amorphous InGaZnO4 (cooled at 3 K/ps), O atom (bonded to 2 Ga and 1 Zn; 2.33 Å from the defect) at an O vacancy holding one H (charge +1; as H on metal; the missing O was bonded to 2 Ga and 1 Zn; nearest metals Ga at 1.8 Å, Ga at 2.0 Å, Zn at 2.7 Å, Zn at 2.9 Å and Zn at 3.2 Å) | LAK on r2SCAN geometries (remark: such values missed their lab check; a learned potential made the glass; the sign means little, as η is near 1) | ¹⁷O QCC (C_Q) -5.12 MHz
indium zinc oxide (amorphous, 5 In per 1 Zn), O atom (bonded to 3 In; 3.65 Å from the defect) at interstitial H (charge -1; as a hydroxyl; nearest metals In at 2.6 Å, In at 2.7 Å, In at 2.8 Å, In at 2.9 Å and In at 2.9 Å) | DFT (r2SCAN) (remark: such values missed their lab check; a learned potential made the glass; it may ionize in a larger cell; metals trap two of the electrons, and in HSE06 such forms are almost never as stable as charge +1; includes a lasting rearrangement of the glass) | ¹⁷O QCC (C_Q) 6.15 MHz | electric field gradient asymmetry parameter 0.52
indium zinc oxide (amorphous, 2 In per 1 Zn), O atom (bonded to 1 In and 2 Zn at 1.88 to 2.10 Å), defect-free, quenched sample 1 | DFT (r2SCAN) (remark: such values missed their lab check; a learned potential made the glass) | ¹⁷O QCC (C_Q) 4.15 MHz | electric field gradient asymmetry parameter 0.74
non-crystalline In2O3, O atom (bonded to 3 In; 3.92 Å from the defect) at interstitial H (charge -1; as H on metal; nearest metals In at 2.0 Å, In at 2.0 Å, In at 2.6 Å, In at 2.8 Å and In at 3.4 Å) | HSE06 on r2SCAN geometries (remark: such values missed their lab check; a learned potential made the glass; usually not the lowest form at this charge) | ¹⁷O QCC (C_Q) 5.95 MHz
amorphous In-Ga-Zn oxide (In:Ga:Zn = 2:1:1), O atom (bonded to 1 Ga and 2 Zn at 1.88 to 1.91 Å), defect-free, quenched sample 5 | DFT (r2SCAN) (remark: such values missed their lab check; a learned potential made the glass) | ¹⁷O QCC (C_Q) 4.79 MHz | electric field gradient asymmetry parameter 0.72
In-Ga-Zn oxide (amorphous, 4:2:3 metal atomic ratio), O atom (bonded to 3 In and 1 Zn at 1.95 to 2.28 Å), defect-free, quenched sample 3 | DFT (r2SCAN) (remark: such values missed their lab check; a learned potential made the glass) | ¹⁷O QCC (C_Q) -2.16 MHz | electric field gradient asymmetry parameter 0.68
In-Ga-Zn oxide (amorphous, 4:1:1 metal atomic ratio), O atom (bonded to 3 In and 1 Zn; 3.74 Å from the defect) at interstitial H (charge -1; as a hydroxyl; nearest metals In at 2.4 Å, Zn at 2.6 Å, In at 2.8 Å, In at 2.8 Å and In at 3.1 Å) | DFT (r2SCAN) (remark: such values missed their lab check; a learned potential made the glass; metals trap two of the electrons, and in HSE06 such forms are almost never as stable as charge +1; includes a lasting rearrangement of the glass) | ¹⁷O QCC (C_Q) 2.16 MHz | electric field gradient asymmetry parameter 0.88
In-Ga-Zn oxide (amorphous, 1:3:2 metal atomic ratio), O atom (bonded to 2 Ga and 2 Zn at 1.91 to 2.17 Å), defect-free, quenched sample 3 | LAK on r2SCAN geometries (remark: such values missed their lab check; a learned potential made the glass; the sign means little, as η is near 1) | ¹⁷O QCC (C_Q) -2.77 MHz
In-Ga-Zn oxide (amorphous, 3:1:2 metal atomic ratio), O atom (bonded to 1 In, 1 Ga and 1 Zn; 2.87 Å from the defect) at an O vacancy holding one H (charge +1; as H on metal; the missing O was bonded to 1 In and 3 Zn; nearest metals Zn at 2.0 Å, In at 2.1 Å, Zn at 2.4 Å, Zn at 2.5 Å and Zn at 3.4 Å) | DFT (r2SCAN) (remark: such values missed their lab check; a learned potential made the glass) | ¹⁷O QCC (C_Q) 5.35 MHz | electric field gradient asymmetry parameter 0.40
indium gallium oxide (amorphous, 1 In per 1 Ga), O atom (bonded to 2 In and 1 Ga; 3.79 Å from the defect) at interstitial H (charge -1; as a hydroxyl; nearest metals In at 2.7 Å, In at 2.7 Å, Ga at 2.9 Å, In at 3.0 Å and In at 3.0 Å) | DFT (r2SCAN) (remark: such values missed their lab check; a learned potential made the glass; metals trap two of the electrons, and in HSE06 such forms are almost never as stable as charge +1) | ¹⁷O QCC (C_Q) 4.01 MHz | electric field gradient asymmetry parameter 0.72
In-Ga-Zn oxide (amorphous, 2:2:1 metal atomic ratio), O atom (bonded to 2 In, 1 Ga and 1 Zn at 1.91 to 2.37 Å), defect-free, quenched sample 2 | HSE06 on r2SCAN geometries (remark: such values missed their lab check; a learned potential made the glass) | ¹⁷O QCC (C_Q) 2.72 MHz
In-Ga-Zn oxide (amorphous, 10:1:1 metal atomic ratio), O atom (bonded to 3 In and 1 Zn; 3.58 Å from the defect) at interstitial H (charge +1; as a hydroxyl; nearest metals In at 2.5 Å, In at 2.6 Å, In at 2.7 Å, In at 2.9 Å and In at 3.1 Å) | DFT (r2SCAN) (remark: such values missed their lab check; a learned potential made the glass; includes a lasting rearrangement of the glass) | ¹⁷O QCC (C_Q) -1.96 MHz | electric field gradient asymmetry parameter 0.74
indium zinc oxide (amorphous, 1 In per 1 Zn), O atom (bonded to 2 In and 2 Zn at 2.04 to 2.25 Å), defect-free, quenched sample 2 | LAK on r2SCAN geometries (remark: such values missed their lab check; a learned potential made the glass) | ¹⁷O QCC (C_Q) -2.64 MHz
indium gallium oxide (amorphous, 2 In per 1 Ga), O atom (bonded to 2 In and 1 Ga; 3.19 Å from the defect) at an O vacancy (charge +2; the missing O was bonded to 2 In and 2 Ga; nearest metals Ga at 2.2 Å, In at 2.6 Å, In at 2.7 Å, Ga at 2.7 Å and Ga at 3.4 Å) | HSE06 on r2SCAN geometries (remark: such values missed their lab check; a learned potential made the glass) | ¹⁷O QCC (C_Q) 4.00 MHz
amorphous In-Ga-Zn oxide (In:Ga:Zn = 1:2:1), O atom (bonded to 1 In and 2 Ga; 3.60 Å from the defect) at an O vacancy (charge 0; the missing O was bonded to 1 Ga and 3 Zn; nearest metals Zn at 1.5 Å, Zn at 1.6 Å, Zn at 1.6 Å, Ga at 2.7 Å and In at 3.5 Å) | HSE06 on r2SCAN geometries (remark: such values missed their lab check; a learned potential made the glass) | ¹⁷O QCC (C_Q) 5.26 MHz
amorphous Ga2O3, O atom (bonded to 3 Ga at 1.79 to 1.90 Å), defect-free, quenched sample 1 | r2SCAN with semicore states (remark: such values missed their lab check; a learned potential made the glass) | ¹⁷O QCC (C_Q) 5.31 MHz